DFT-r2SCAN gives an O atom (bonded to 1 In and 2 Ga; 2.96 Å from the defect) at interstitial H (charge -1; as a hydroxyl; nearest metals Ga at 2.2 Å, Ga at 2.5 Å, Ga at 2.7 Å, Zn at 2.8 Å and In at 3.0 Å) in amorphous InGaZnO4 (a-InGaZnO4) (remark: such values missed their lab check; a learned potential made the glass; metals trap two of the electrons, and in HSE06 such forms are almost never as stable as charge +1; includes a lasting rearrangement of the glass) a ¹⁷O quadrupolar coupling constant C_Q of 5.17 MHz and a η_Q of 0.89.